Relaxed structures from a DFT study of Sn on Te's site in Bi3SbTe6 (R-3m)

They can include metastable forms and reference structures, such as a clean host or a free molecule. Learned potentials proposed many of the starting structures, and made any amorphous part.

A periodic cell (Bi18Sb6SnTe35, charge -2), relaxed in r2SCAN+rVV10 with forces of up to 0.12 eV/Å left:
60
Lattice="-4.3691 -2.5225 -10.4233 8.7383 5.045 -10.4233 0 -15.1351 0" pbc="T T T"
Te 4.359 -5.056 -20.824
Sb 4.351 -7.575 -18.757
Bi 4.349 -0.026 -18.794
Te 2.237 -6.315 -17.093
Te 4.365 -10.054 -17.013
Te 4.37 -2.527 -17.038
Te 2.184 1.257 -17.019
Sn 4.367 2.519 -14.708
Te -0.007 -12.684 -14.185
Te 2.24 -8.792 -14.183
Te 6.484 -8.795 -14.178
Te -0.002 -5.042 -14.197
Te 2.123 -1.232 -14.184
Te 6.613 -1.234 -14.184
Te 4.36 -5.109 -14.135
Bi 2.363 -11.419 -12.702
Bi 4.401 0.187 -12.701
Bi 6.396 3.691 -12.706
Bi -2.155 -11.363 -12.438
Bi 0.011 -7.561 -12.439
Sb 4.372 -7.576 -12.411
Bi -2.188 -3.779 -12.431
Bi 2.193 -3.754 -12.439
Bi 6.567 -3.779 -12.435
Sb 0.041 0.023 -12.397
Te -2.181 -13.893 -10.405
Te 0.007 -10.102 -10.409
Te 4.375 -10.112 -10.412
Te -2.189 -6.307 -10.403
Te 2.172 -6.312 -10.402
Te 6.552 -6.312 -10.403
Te -0.012 -2.512 -10.404
Te 4.365 -2.51 -10.406
Te 2.204 1.272 -10.4
Te 6.541 1.276 -10.412
Te 8.715 5.029 -10.394
Bi 0.014 -12.656 -8.399
Bi -2.138 -8.871 -8.415
Bi 2.227 -8.849 -8.401
Bi 6.522 -8.837 -8.369
Bi 4.357 -4.983 -8.418
Bi -2.264 -1.308 -8.384
Bi 2.155 -1.228 -8.395
Bi 6.561 -1.214 -8.401
Sb 4.372 2.522 -8.371
Sb -0.014 -5.06 -8.335
Te -2.226 -11.377 -6.663
Te 2.241 -11.394 -6.668
Te 0.016 -7.521 -6.668
Te 2.145 -3.811 -6.664
Te 4.366 0.069 -6.666
Te 4.364 -7.561 -6.617
Te -2.154 -3.807 -6.59
Te -0.018 -0.011 -6.618
Te 0.004 -10.101 -3.77
Te -0.004 -2.603 -3.751
Te 2.123 -6.289 -3.714
Te 2.23 1.287 -3.704
Bi 0.003 -12.623 -2.007
Sb -0.006 -5.041 -1.988

A periodic cell (Bi18Sb6SnTe35), relaxed in r2SCAN+rVV10:
60
Lattice="-4.3691 -2.5225 -10.4233 8.7383 5.045 -10.4233 0 -15.1351 0" pbc="T T T"
Te 4.359 -5.081 -20.768
Te 4.354 2.497 -20.812
Sb 4.371 -7.428 -18.841
Bi 4.381 -0.021 -18.739
Te 2.251 -6.297 -17.078
Te 2.148 -13.871 -17.044
Te 4.372 -10.096 -16.984
Te 4.385 -2.525 -17.005
Sn 4.37 -12.367 -14.987
Te -0.031 -12.689 -14.187
Te 2.232 -8.775 -14.167
Te 6.486 -8.819 -14.185
Te 4.358 -5.111 -14.176
Te -0.014 -5.05 -14.216
Te 2.155 -1.18 -14.126
Te 6.599 -1.211 -14.133
Bi 2.354 -11.412 -12.766
Bi 6.401 3.696 -12.731
Bi 2.155 -3.81 -12.478
Bi 6.588 -3.832 -12.504
Bi -2.156 -11.376 -12.448
Bi 0.005 -7.575 -12.402
Sb 4.374 -7.573 -12.403
Bi -2.159 -3.757 -12.437
Sb 0.029 0.015 -12.385
Bi 4.374 -0.143 -12.248
Te 4.367 -2.505 -10.451
Te -2.199 -13.882 -10.388
Te 2.181 -13.843 -10.404
Te 0.011 -10.101 -10.405
Te 4.381 -10.078 -10.436
Te -2.181 -6.296 -10.383
Te 2.194 -6.278 -10.418
Te 6.545 -6.284 -10.421
Te 0.01 -2.509 -10.409
Te 6.575 1.288 -10.387
Bi -0.035 -12.662 -8.352
Sb 4.347 -12.615 -8.405
Bi 2.201 -8.884 -8.417
Bi 6.535 -8.88 -8.419
Bi -2.108 -8.822 -8.423
Sb -0.007 -5.063 -8.359
Bi -2.262 -1.322 -8.396
Bi 2.136 -1.218 -8.354
Bi 4.376 -5.129 -8.273
Bi 6.579 -1.174 -8.332
Te -2.239 -11.359 -6.66
Te 2.238 -11.388 -6.673
Te 0.033 -7.49 -6.67
Te 4.359 0.126 -6.651
Te 4.369 -7.609 -6.586
Te -2.14 -3.798 -6.576
Te 2.149 -3.815 -6.649
Te -0.024 -0.019 -6.598
Te 0.023 -10.126 -3.802
Te 0.028 -2.598 -3.757
Te 2.242 -13.838 -3.706
Te 2.127 -6.289 -3.721
Bi -0.001 -12.639 -1.994
Sb 0.007 -5.005 -2.038

A periodic cell (Bi18Sb6SnTe35, charge +2), relaxed in r2SCAN+rVV10:
60
Lattice="-4.3691 -2.5225 -10.4233 8.7383 5.045 -10.4233 0 -15.1351 0" pbc="T T T"
Te 4.373 -5.06 -20.813
Sb 4.352 -7.472 -18.931
Bi 4.367 -0.06 -18.836
Te 4.367 -10.046 -17.059
Te 2.277 -6.347 -17.099
Te 2.187 1.247 -17.067
Te 4.386 -2.525 -17.024
Sn 4.373 2.469 -15.471
Te 2.26 -8.873 -14.153
Te 4.36 -5.106 -14.175
Te 0.025 -5.041 -14.244
Te 6.556 -1.17 -14.158
Te 0.04 -12.681 -14.143
Te 6.483 -8.853 -14.15
Te 2.15 -1.192 -14.149
Bi 4.361 0.23 -12.564
Bi -2.195 -11.358 -12.468
Bi 0.015 -7.565 -12.509
Sb 4.408 -7.596 -12.515
Bi -2.131 -3.812 -12.471
Bi 2.204 -3.753 -12.459
Bi 6.544 -3.75 -12.466
Sb -0.032 -0.022 -12.484
Bi 2.18 -11.396 -12.366
Bi 6.631 3.802 -12.233
Te 0.076 -10.145 -10.465
Te 8.719 -10.099 -10.46
Te -2.195 -13.889 -10.418
Te 4.368 -10.084 -10.37
Te -2.171 -6.341 -10.443
Te 2.17 -6.31 -10.378
Te 6.546 -6.292 -10.431
Te -0.015 -2.534 -10.41
Te 4.365 -2.432 -10.44
Te 6.555 1.233 -10.397
Te 2.159 1.223 -10.349
Sb 0.123 -5.136 -8.534
Sb 4.194 2.408 -8.506
Bi 6.504 -8.779 -8.378
Bi 4.398 -4.999 -8.414
Bi -2.138 -16.367 -8.331
Bi -0.051 -12.617 -8.329
Bi -2.19 -8.808 -8.337
Bi 2.206 -8.835 -8.302
Bi 2.172 -1.333 -8.323
Bi 6.53 -1.269 -8.325
Te -2.278 -11.375 -6.661
Te 2.241 -11.424 -6.655
Te 0.02 -7.481 -6.667
Te 2.116 -3.875 -6.666
Te 4.382 -7.536 -6.601
Te -2.163 -3.814 -6.641
Te -0.008 -0.014 -6.562
Te 4.344 0.059 -6.641
Te -0.008 -10.068 -3.819
Te 2.124 -6.297 -3.759
Te 2.238 1.283 -3.763
Te -0.051 -2.576 -3.727
Bi 0.01 -12.556 -2.062
Sb -0.003 -5.014 -2.081

A periodic cell (Bi18Sb6SnTe35, charge +2, atomic moments summing to 1.2 μB), relaxed in r2SCAN+rVV10:
60
Lattice="-4.3691 -2.5225 -10.4233 8.7383 5.045 -10.4233 0 -15.1351 0" pbc="T T T"
Te 4.381 -5.077 -20.794
Sb 4.356 -7.432 -18.912
Bi 4.36 -0.015 -18.8
Te 2.268 -6.311 -17.09
Te 4.374 -10.1 -16.992
Te 4.375 -2.52 -17.014
Te 2.22 1.28 -17.018
Sn 4.532 2.589 -15.229
Te 6.5 -8.806 -14.181
Te 4.348 -5.112 -14.173
Te -0.017 -5.036 -14.239
Te 6.575 -1.202 -14.151
Te 0.032 -12.679 -14.144
Te 2.246 -8.842 -14.146
Te 2.139 -1.209 -14.148
Bi 6.486 -11.389 -12.56
Bi -2.208 -11.37 -12.477
Bi -0.015 -7.556 -12.486
Sb 4.405 -7.597 -12.492
Bi 2.161 -3.793 -12.475
Bi 6.559 -3.8 -12.48
Sb -0.007 -0.006 -12.45
Bi 2.147 -11.356 -12.375
Bi -2.156 -3.784 -12.428
Bi 4.346 0 -12.416
Te 0.056 -10.14 -10.475
Te 4.358 -2.443 -10.48
Te 8.673 5.006 -10.457
Te -2.197 -13.879 -10.399
Te 4.39 -10.078 -10.396
Te -2.165 -6.339 -10.418
Te 2.163 -6.288 -10.374
Te 6.539 -6.277 -10.418
Te -0.013 -2.535 -10.398
Te 6.574 1.269 -10.4
Te 2.195 1.264 -10.32
Sb 0.119 -5.129 -8.499
Bi 6.541 -8.827 -8.37
Bi -2.226 -1.286 -8.388
Sb 4.296 2.476 -8.449
Bi -0.038 -12.641 -8.313
Bi 2.22 -8.869 -8.341
Bi -2.188 -8.788 -8.314
Bi 4.406 -5.06 -8.327
Bi 2.145 -1.287 -8.317
Bi 6.531 -1.214 -8.344
Te 2.258 -11.415 -6.65
Te 0.041 -7.494 -6.667
Te 2.129 -3.857 -6.653
Te -2.27 -11.366 -6.648
Te 4.377 -7.563 -6.592
Te -2.181 -3.781 -6.577
Te -0.039 -0.027 -6.591
Te 4.347 0.09 -6.647
Te 0.001 -10.111 -3.819
Te 2.114 -6.294 -3.753
Te -0.009 -2.581 -3.757
Te 2.25 1.294 -3.721
Sb -0.007 -5.003 -2.068
Bi 0.017 -12.589 -2.007

A periodic cell (Bi18Sb6SnTe35, charge +4), relaxed in r2SCAN+rVV10:
60
Lattice="-4.3691 -2.5225 -10.4233 8.7383 5.045 -10.4233 0 -15.1351 0" pbc="T T T"
Sb 4.372 -7.388 -19.017
Bi 4.368 -0.051 -18.844
Te 2.282 -6.326 -17.084
Te 2.198 1.269 -17.093
Te 4.376 -10.135 -17.003
Te 4.348 -2.499 -16.976
Sn 4.352 2.492 -15.466
Te -0.006 -5.026 -14.299
Te 2.244 -8.822 -14.167
Te 6.508 -8.84 -14.168
Te 4.363 -5.116 -14.205
Te 6.586 -1.218 -14.166
Te 0.038 -12.662 -14.141
Te 2.156 -1.203 -14.148
Sb -0.032 -15.15 -12.511
Bi -2.234 -11.357 -12.493
Sb 4.44 -7.59 -12.539
Bi -0.01 -7.529 -12.538
Bi -2.117 -3.805 -12.486
Bi 2.16 -3.825 -12.5
Bi 6.581 -3.817 -12.532
Bi 2.041 -11.259 -12.312
Bi 4.374 -0.17 -12.324
Bi 6.671 3.849 -12.245
Te 0.017 -10.1 -10.467
Te 4.369 -2.5 -10.474
Te 8.706 5.027 -10.476
Te -2.202 -13.879 -10.413
Te -4.347 -10.11 -10.377
Te 4.375 -10.06 -10.374
Te -2.167 -6.335 -10.447
Te 2.185 -6.283 -10.387
Te 6.543 -6.282 -10.444
Te -0.013 -2.538 -10.414
Te 6.579 1.248 -10.376
Te 2.185 1.261 -10.344
Sb 0.16 -5.133 -8.603
Sb 4.206 2.428 -8.562
Bi 6.512 -8.808 -8.412
Bi -0.052 -12.605 -8.316
Bi 2.187 -8.865 -8.284
Bi -2.229 -8.753 -8.257
Bi 4.416 -5.121 -8.265
Bi 2.168 -1.314 -8.317
Bi -2.108 -1.22 -8.299
Bi 6.523 -1.242 -8.284
Te -2.284 -11.372 -6.669
Te 2.243 -11.425 -6.664
Te 0.032 -7.473 -6.663
Te 2.118 -3.863 -6.674
Te 4.334 0.086 -6.661
Te 4.381 -7.598 -6.556
Te -2.203 -3.767 -6.599
Te 0.021 0.008 -6.557
Te 0.013 -10.102 -3.872
Te 2.115 -6.281 -3.779
Te 2.253 1.301 -3.765
Te -0.031 -2.563 -3.745
Bi 0.017 -12.544 -2.062
Sb 0.013 -4.977 -2.115

A periodic cell (Bi18Sb6SnTe35, charge -1, atomic moments summing to 0.6 μB), relaxed in r2SCAN+rVV10 with forces of up to 0.12 eV/Å left:
60
Lattice="-4.3691 -2.5225 -10.4233 8.7383 5.045 -10.4233 0 -15.1351 0" pbc="T T T"
Te 4.366 -5.064 -20.837
Sb 4.36 -7.562 -18.76
Bi 4.356 -0.025 -18.803
Te 2.241 -6.308 -17.1
Te 4.374 -2.534 -17.054
Te 4.361 -10.067 -17.019
Te 2.218 1.274 -17.013
Sn 4.345 2.495 -14.655
Te -0.019 -12.681 -14.215
Te 2.227 -8.774 -14.207
Te 6.494 -8.787 -14.185
Te 4.358 -5.125 -14.15
Te -0.012 -5.034 -14.217
Te 6.623 -1.254 -14.205
Te 2.123 -1.249 -14.204
Bi 2.288 -11.388 -12.729
Bi 4.399 0.108 -12.715
Bi 6.419 3.699 -12.74
Bi -2.177 -11.357 -12.452
Bi -0.007 -7.56 -12.455
Bi 6.561 -3.794 -12.453
Sb 4.37 -7.58 -12.41
Bi -2.179 -3.779 -12.44
Bi 2.185 -3.774 -12.444
Sb 0.044 0.019 -12.411
Te -2.175 -13.889 -10.419
Te 0.009 -10.104 -10.439
Te 4.38 -10.111 -10.423
Te -2.184 -6.313 -10.421
Te 2.155 -6.298 -10.395
Te 6.544 -6.307 -10.415
Te -0.009 -2.503 -10.42
Te 4.363 -2.516 -10.428
Te 2.238 1.287 -10.392
Te 6.549 1.277 -10.428
Te 8.711 5.03 -10.407
Bi -2.269 -16.439 -8.383
Bi 0.018 -12.66 -8.414
Bi -2.138 -8.862 -8.42
Bi 2.239 -8.856 -8.417
Bi 6.52 -8.833 -8.384
Bi 4.365 -4.99 -8.411
Bi 2.155 -1.225 -8.409
Bi 6.561 -1.206 -8.42
Sb 4.383 2.525 -8.38
Sb 0.002 -5.06 -8.328
Te -2.222 -11.381 -6.671
Te 2.249 -11.402 -6.686
Te 0.021 -7.522 -6.676
Te 2.136 -3.806 -6.662
Te 4.368 0.073 -6.685
Te 4.358 -7.561 -6.625
Te -2.188 -3.786 -6.58
Te -0.014 -0.007 -6.63
Te 0.005 -10.113 -3.794
Te 0.009 -2.59 -3.77
Te 2.114 -6.281 -3.736
Te 2.257 1.302 -3.705
Bi 0.009 -12.615 -2.014
Sb -0.005 -5.041 -1.992

A periodic cell (Bi18Sb6SnTe35, charge +1, atomic moments summing to 0.6 μB), relaxed in r2SCAN+rVV10 with forces of up to 0.14 eV/Å left:
60
Lattice="-4.3691 -2.5225 -10.4233 8.7383 5.045 -10.4233 0 -15.1351 0" pbc="T T T"
Sb 4.347 -7.553 -18.863
Bi 4.349 -0.061 -18.779
Te 4.36 -10.011 -17.06
Te 2.252 -6.339 -17.108
Te 4.388 -2.554 -17.049
Te 2.254 1.277 -16.93
Sn 4.249 2.401 -15.071
Te 0.019 -12.673 -14.182
Te 2.235 -8.779 -14.194
Te 4.354 -5.106 -14.154
Te 0.024 -5.041 -14.24
Te 2.126 -1.275 -14.194
Te 6.632 -1.245 -14.211
Te 6.487 -8.81 -14.14
Bi 4.421 0.154 -12.801
Bi 2.289 -11.354 -12.655
Bi -0.012 -7.553 -12.474
Sb 4.4 -7.568 -12.48
Bi -2.122 -3.818 -12.48
Sb 0.004 -0.012 -12.486
Bi -2.174 -11.333 -12.439
Bi 2.199 -3.761 -12.418
Bi 6.566 -3.769 -12.441
Bi 6.681 3.853 -12.231
Te 0.064 -10.131 -10.464
Te 8.715 -10.095 -10.466
Te -2.184 -13.891 -10.435
Te 4.358 -10.102 -10.391
Te -2.194 -6.31 -10.43
Te 2.129 -6.314 -10.355
Te 6.543 -6.32 -10.415
Te -0.035 -2.526 -10.415
Te 4.362 -2.503 -10.412
Te 6.535 1.249 -10.423
Te 2.229 1.271 -10.371
Sb 4.192 2.409 -8.531
Bi -0.028 -12.612 -8.391
Bi -2.159 -8.869 -8.415
Sb 0.052 -5.108 -8.443
Bi 4.366 -4.984 -8.44
Bi 2.158 -1.31 -8.378
Bi 6.54 -1.268 -8.361
Bi -2.152 -16.359 -8.258
Bi 2.205 -8.843 -8.33
Bi 6.497 -8.788 -8.326
Te -2.264 -11.396 -6.678
Te 2.225 -11.435 -6.674
Te 0.008 -7.513 -6.675
Te 2.103 -3.846 -6.671
Te 4.333 0.037 -6.682
Te -0.002 -15.129 -6.567
Te 4.358 -7.549 -6.597
Te -2.214 -3.771 -6.577
Te 0.01 -10.058 -3.818
Te 2.119 -6.279 -3.758
Te 2.27 1.31 -3.75
Te -0.036 -2.575 -3.728
Bi 0.021 -12.526 -2.061
Sb 0.009 -5.029 -2.039
Te 0 -7.579 -0.002

A periodic cell (Bi18Sb6SnTe35, charge +3, atomic moments summing to 0.6 μB), relaxed in r2SCAN+rVV10:
60
Lattice="-4.3691 -2.5225 -10.4233 8.7383 5.045 -10.4233 0 -15.1351 0" pbc="T T T"
Sb 4.365 -7.449 -18.949
Bi 4.366 -0.054 -18.843
Te 2.281 -6.337 -17.098
Te 2.19 1.255 -17.081
Te 4.371 -10.099 -17.019
Te 4.362 -2.515 -16.999
Sn 4.357 2.452 -15.454
Te 0.009 -5.03 -14.272
Te 2.248 -8.841 -14.161
Te 6.496 -8.85 -14.157
Te 4.359 -5.113 -14.186
Te 2.148 -1.206 -14.163
Te 6.585 -1.203 -14.169
Te 0.043 -12.668 -14.148
Sb -0.028 -15.146 -12.498
Bi -2.222 -11.36 -12.48
Sb 4.421 -7.596 -12.526
Bi -0.003 -7.543 -12.528
Bi -2.125 -3.811 -12.475
Bi 2.184 -3.787 -12.475
Bi 6.557 -3.784 -12.489
Bi 4.375 0.045 -12.5
Bi 2.086 -11.31 -12.324
Bi 6.655 3.818 -12.243
Te 0.044 -10.124 -10.475
Te 4.37 -2.429 -10.48
Te 8.708 5.029 -10.469
Te -2.195 -13.888 -10.417
Te -4.351 -10.124 -10.381
Te 4.378 -10.071 -10.367
Te -2.168 -6.341 -10.44
Te 2.171 -6.293 -10.381
Te 6.549 -6.286 -10.433
Te -0.014 -2.536 -10.41
Te 6.571 1.239 -10.386
Te 2.174 1.246 -10.345
Sb 0.144 -5.134 -8.559
Sb 4.198 2.419 -8.534
Bi 6.511 -8.788 -8.388
Bi 4.408 -5.035 -8.366
Bi -0.05 -12.615 -8.322
Bi -2.218 -8.782 -8.284
Bi 2.204 -8.848 -8.295
Bi 2.172 -1.322 -8.326
Bi 6.523 -1.256 -8.315
Bi -2.125 -1.226 -8.307
Te -2.278 -11.377 -6.652
Te 2.245 -11.424 -6.66
Te 0.029 -7.48 -6.663
Te 2.119 -3.866 -6.671
Te 4.342 0.071 -6.653
Te 4.38 -7.543 -6.595
Te -2.187 -3.787 -6.609
Te 0.01 -0.006 -6.559
Te 0 -10.087 -3.845
Te 2.117 -6.292 -3.766
Te 2.251 1.293 -3.762
Te -0.038 -2.578 -3.73
Bi 0.016 -12.553 -2.065
Sb 0.006 -5.004 -2.083

A periodic cell (Bi18Sb6SnTe35, charge -2), relaxed in r2SCAN+rVV10 with forces of up to 0.10 eV/Å left:
60
Lattice="-4.3691 -2.5225 -10.4233 8.7383 5.045 -10.4233 0 -15.1351 0" pbc="T T T"
Bi 4.365 0.086 -18.919
Sb 4.353 -7.577 -18.804
Te 4.369 -10.049 -17.114
Te 2.235 -6.341 -17.072
Te 2.161 1.244 -17.12
Te 4.363 -2.538 -17.025
Te -0.022 -12.691 -14.188
Te 2.244 -8.817 -14.205
Te 6.523 -8.806 -14.161
Te 4.383 -5.105 -14.206
Te 0.021 -5.05 -14.245
Te 2.107 -1.243 -14.189
Te 6.593 -1.217 -14.207
Te 4.357 2.514 -14.243
Sb -0.015 -15.142 -12.465
Bi -2.202 -11.358 -12.492
Bi 2.213 -11.368 -12.487
Sb 4.388 -7.562 -12.481
Bi 0.018 -7.538 -12.497
Bi 2.172 -3.796 -12.491
Bi 6.591 -3.781 -12.496
Bi 4.367 0.031 -12.489
Bi 6.639 3.834 -12.362
Bi -2.258 -3.736 -12.342
Te -2.175 -13.856 -10.417
Te -4.367 -10.092 -10.424
Te -0.001 -10.088 -10.425
Te 4.353 -10.087 -10.434
Sn 8.734 -10.091 -10.423
Te -2.172 -6.328 -10.426
Te 2.185 -6.307 -10.424
Te 6.545 -6.286 -10.424
Te 0.021 -2.527 -10.418
Te 4.375 -2.527 -10.424
Te 6.552 1.242 -10.44
Te 2.187 1.26 -10.423
Bi 6.623 -8.872 -8.487
Bi -2.276 -1.313 -8.491
Bi 0.004 -12.646 -8.361
Bi -2.22 -8.835 -8.351
Bi 2.196 -8.818 -8.364
Sb -0.02 -5.055 -8.382
Bi 4.348 -5.07 -8.354
Bi 6.573 -1.256 -8.363
Bi 2.16 -1.244 -8.358
Sb 4.38 2.527 -8.393
Te 2.266 -11.373 -6.666
Te -2.151 -3.806 -6.694
Te 4.396 0.079 -6.663
Te -2.222 -11.398 -6.648
Te 4.35 -7.563 -6.605
Te -0.009 -7.509 -6.648
Te 2.126 -3.798 -6.648
Te 0.013 0.005 -6.608
Te 0.01 -10.078 -3.824
Te 2.14 -6.271 -3.785
Te 0.004 -2.562 -3.736
Te 2.211 1.276 -3.725
Sb 0.013 -5.03 -2.062
Bi 0.004 -12.697 -1.923

A periodic cell (Bi18Sb6SnTe35, atomic moments summing to 1.1 μB), relaxed in r2SCAN+rVV10:
60
Lattice="-4.3691 -2.5225 -10.4233 8.7383 5.045 -10.4233 0 -15.1351 0" pbc="T T T"
Sb 4.355 -7.569 -18.82
Bi 4.373 0.055 -18.805
Te 2.232 -6.312 -17.093
Te 2.144 1.233 -17.069
Te 4.363 -10.001 -17.046
Te 4.365 -2.523 -17.024
Te 4.339 2.503 -14.275
Te -0.007 -12.68 -14.178
Te 2.232 -8.795 -14.175
Te 6.482 -8.779 -14.226
Te 4.358 -5.088 -14.184
Te 0.005 -5.047 -14.248
Te 2.126 -1.236 -14.176
Te 6.606 -1.237 -14.178
Bi -2.194 -11.37 -12.469
Bi 2.213 -11.352 -12.471
Sb 4.378 -7.557 -12.461
Bi 0.003 -7.544 -12.471
Bi -2.229 -3.759 -12.463
Bi 2.165 -3.783 -12.467
Bi 6.58 -3.793 -12.471
Sb -0.002 0 -12.455
Bi 4.383 0.024 -12.471
Bi 6.59 3.804 -12.529
Te -2.204 -13.907 -10.415
Te 0.004 -10.098 -10.425
Te 4.409 -10.088 -10.439
Te -2.191 -6.295 -10.425
Te 2.185 -6.308 -10.425
Te 6.563 -6.319 -10.425
Te -0.037 -2.525 -10.414
Te 4.368 -2.516 -10.426
Te 2.187 1.261 -10.424
Te 6.578 1.294 -10.441
Bi -0.011 -12.637 -8.379
Bi 6.6 -8.853 -8.376
Bi -2.209 -8.822 -8.377
Bi 2.203 -8.83 -8.385
Sb -0.01 -5.058 -8.399
Bi 4.365 -5.069 -8.379
Bi 2.16 -1.261 -8.376
Bi 6.565 -1.243 -8.387
Sb 4.369 2.522 -8.403
Bi -2.223 -1.284 -8.322
Te -2.235 -11.377 -6.675
Te 2.247 -11.379 -6.676
Te 0.013 -7.525 -6.668
Te 2.138 -3.821 -6.679
Te 4.381 0.068 -6.675
Te 4.363 -7.566 -6.599
Te -2.111 -3.835 -6.625
Te 0.031 0.017 -6.577
Te 0.006 -10.09 -3.828
Te 2.14 -6.3 -3.761
Te 0.009 -2.611 -3.802
Te 2.228 1.286 -3.779
Bi -0.003 -12.666 -2.042
Sb 0.013 -5.041 -2.04
Te 0.001 -7.57 -0.002
Sn -0.002 0 -0.002

A periodic cell (Bi18Sb6SnTe35, charge +2), relaxed in r2SCAN+rVV10:
60
Lattice="-4.3691 -2.5225 -10.4233 8.7383 5.045 -10.4233 0 -15.1351 0" pbc="T T T"
Sb 4.339 -7.565 -18.847
Bi 4.354 0.015 -18.699
Te 2.076 -13.928 -17.056
Te 2.245 -6.329 -17.135
Te 4.326 -2.505 -17.092
Te 4.202 -9.922 -16.88
Te 0.046 -5.148 -14.379
Te 6.407 -8.788 -14.286
Te 0.014 -12.684 -14.158
Te 4.364 -12.611 -14.222
Te 4.303 -5.093 -14.166
Te 2.135 -1.216 -14.161
Te 2.185 -8.804 -14.104
Te 6.587 -1.271 -14.096
Bi -2.158 -3.785 -12.783
Bi 6.517 -11.368 -12.62
Bi -2.239 -11.391 -12.531
Bi 2.123 -3.812 -12.54
Sb 0.024 0.009 -12.475
Bi 2.181 -11.338 -12.389
Bi -0.036 -7.568 -12.437
Sb 4.355 -7.567 -12.431
Bi 6.531 -3.815 -12.428
Bi 4.382 -0.006 -12.392
Te 6.604 -6.382 -10.459
Te -2.218 -6.215 -10.454
Te -2.31 -14.121 -10.387
Te -0.052 -10.143 -10.436
Te 4.428 -10.091 -10.425
Te 2.15 -6.291 -10.441
Te -0.25 -2.518 -10.382
Te 4.295 -2.537 -10.435
Sn -3.2 -1.882 -10.386
Te 2.162 1.248 -10.386
Te 6.582 1.318 -10.427
Sb 4.316 -12.64 -8.465
Bi -2.207 -8.779 -8.452
Bi 2.144 -8.84 -8.465
Bi 6.523 -1.282 -8.464
Sb -0.006 -5.079 -8.42
Bi 4.393 -5.08 -8.448
Bi -0.025 -12.65 -8.3
Bi 6.541 -8.845 -8.272
Bi 2.139 -1.261 -8.298
Bi -2.211 -1.279 -7.616
Te -2.273 -11.321 -6.713
Te 2.209 -11.349 -6.72
Te 4.354 -7.615 -6.664
Te 0.007 -7.517 -6.707
Te 2.163 -3.87 -6.702
Te 4.382 0.024 -6.716
Te -2.119 -4.013 -6.452
Te 0.248 0.143 -6.333
Te -0.068 -10.008 -3.939
Te -0.037 -2.664 -3.861
Te 2.34 1.35 -3.95
Te 2.105 -6.344 -3.736
Bi 0.008 -12.591 -2.338
Sb -0.005 -5.054 -1.993
Te -0.005 -7.602 -0.021

A periodic cell (Bi18Sb6SnTe35, charge +4), relaxed in r2SCAN+rVV10:
60
Lattice="-4.3691 -2.5225 -10.4233 8.7383 5.045 -10.4233 0 -15.1351 0" pbc="T T T"
Sb 4.4 -7.583 -18.791
Bi 4.373 -0.082 -18.711
Te 2.27 -6.34 -17.095
Te 4.383 -2.512 -17.062
Te 4.449 -9.962 -16.914
Te 2.119 1.125 -16.923
Te 4.318 2.387 -14.37
Te 0.047 -12.673 -14.165
Te 2.191 -8.767 -14.176
Te 4.335 -5.103 -14.17
Te -0.007 -5.032 -14.234
Te 2.184 -1.285 -14.154
Te 6.635 -1.291 -14.152
Te 6.503 -8.809 -13.96
Bi 6.56 3.417 -12.762
Bi -2.117 -3.795 -12.599
Bi 2.235 -11.358 -12.524
Bi 6.618 -3.827 -12.512
Bi -2.098 -11.293 -12.44
Bi -0.022 -7.547 -12.421
Sb 4.196 -7.496 -12.444
Bi 2.196 -3.787 -12.418
Bi 4.412 -0.087 -12.435
Sb 0.141 0.005 -12.424
Sn 7.195 -9.165 -10.994
Te -2.163 -13.897 -10.459
Te -4.35 -10.129 -10.436
Te 0.074 -10.091 -10.422
Te 4.436 -10.082 -10.39
Te 6.56 -6.37 -10.384
Te -2.207 -6.263 -10.431
Te 2.163 -6.297 -10.39
Te 4.401 -2.579 -10.42
Te -0.068 -2.528 -10.439
Te 6.589 1.246 -10.432
Te 2.232 1.266 -10.439
Bi 0.032 -12.605 -8.386
Bi -2.162 -8.843 -8.436
Sb -0.031 -5.033 -8.419
Bi 2.182 -1.298 -8.439
Bi 6.567 -1.316 -8.417
Sb 4.379 2.455 -8.376
Bi 2.187 -8.8 -8.331
Bi 4.351 -5.083 -8.329
Bi -2.14 -1.257 -8.256
Bi 6.496 -8.82 -7.844
Te -2.209 -11.37 -6.689
Te 2.255 -11.407 -6.682
Te -0.005 -7.494 -6.681
Te 2.128 -3.817 -6.701
Te 4.373 0.004 -6.704
Te -2.104 -3.84 -6.626
Te -0.013 -0.018 -6.609
Te 4.275 -7.529 -6.398
Te 0.12 -9.948 -3.952
Te 0.06 -2.744 -3.904
Te 2.434 1.303 -3.892
Te 2.147 -6.266 -3.739
Bi 0.414 -12.374 -2.301
Sb 0.023 -5.109 -1.982
